Computed values

Task: estimate the BEEF-vdW result for In₃Ga₂AsSb₄(100) surface [Imm2, orthorhombic] (4.4 Å film).
Answer: ionization energy 4.96 eV

Task: estimate the r2SCAN result for Au incorporated on the Ag sublattice (AuAg) in SrScAg₂ [P4/mmm, tetragonal] (1 in 16).
Answer: substitutional energy -1.22 eV

Q: What does r2SCAN+rVV10 give for SrNi₄In₂(101) surface [I4/mcm, tetragonal] (11.0 Å film) (remark: doubtful: it includes the strain energy of another functional's geometry)?
A: The γ_surf is 1.38 J m⁻².

Task: estimate the HSE06 result for LaIr₂PdAl₄(101̄0) surface [R3̄m, rhombohedral] (4.9 Å film) (remark: doubtful).
Answer: density of states N(E) averaged over approximately EF ± 0.2 eV 0.356 states/eV per atom

Q: What does WC give for a neutral vacant Cu site (VCu) (site 3 of 3) in La₂Cu₄Zn₃In [P4̄m2, tetragonal] (30-atom cell, from the pure elements) (remark: doubtful: it includes the strain energy of another functional's geometry)?
A: The E_form is 0.45 eV.

Task: estimate the PBEsol result for a film, in (110) orientation, of FeCoAl₂ (about 8 Å thick, with Pt for the outermost Co).
Answer: average nearest-neighbor distance 2.437 angstrom, thickness t measured between outermost atomic centres 6.371 angstrom and nearest-neighbor distance between a substituted site and the rest of the film 2.491 angstrom

Q: What does r2SCAN give for LaFeSn₃ [I4mm, tetragonal]?
A: The length of lattice vector a is 4.689 angstrom and the unit cell dimension c is 10.90 angstrom.

Q: What does EV93 give for Ce₅Si₃ [I4/mcm, tetragonal]?
A: The maximum local spin moment is 0.898 μ_B.